DFT results

r2SCAN-L gives monoclinic C$_6$H$_{16}$I$_2$N$_2$Pd (space group C2/c, No. 15) (at a pressure of 1 GPa) an electron band mass of 1.13 mₑ.